First-principles data

Formula  System  Theory  Remark  ΔE$_{seg}$ (reference: solute at its most stable site in bulk Mo, negative = favourable) [eV]
interstitial O at the asymmetric 33.6° grain boundary (-2 -13 5)/(-3 -3 2) (Σ33) in bcc Mo  site ranked 86 of 90 from the most stable by a learned potential, 0.72 solute atoms per nm²  RPBE  not checked against measurements  -0.52